Simulation summary

With GGA-PBEsol, we obtain for SiGeO4 (No. 20) a volume of 14.5 Å³/atom. Calculations on FePtNi (P3m1) with GGA-PBEsol yield a volume of 12.6 Å³/atom.